Calculated properties

Calculations on SrCd₂Br₆·8H₂O (space group P2₁2₁2) with r²SCAN+rVV10 yield a bulk/shear modulus ratio of 2.33, a compressional wave velocity of 3.45 km s⁻¹, a S-wave velocity VS of 1.80 km s⁻¹, a mean acoustic wave velocity of 2.02 km s⁻¹, a Debye temperature (ΘD) of 255 K and a κph,min of 0.71 W m-1 K-1.
Calculations on Sn₇Ag₅Sr (space group Imm2) with r2SCAN yield a product of resistivity and electron mean free path along the least favourable axis of 22.3 ×10⁻¹⁶ Ω m².
With r²SCAN+rVV10, we obtain for Tl2ThPuSe4 (space group P2/m) a per-atom electron population of the occupied Pu(6d) states of 1.8, a per-atom electron population of the occupied Pu(5f) states of 5.7, an occupied Pu 5f band centre relative to EF of -0.67 eV, a per-atom electron population of the occupied Se(4p) states of 4.5 and an occupied Se 4p band centre relative to EF of -3.96 eV.
With HSE06, we obtain for OsNiF₆ (space group R-3) a largest sphere-integrated Ni moment magnitude of 1.75 μB and a largest sphere-integrated Os moment magnitude of 1.05 μB.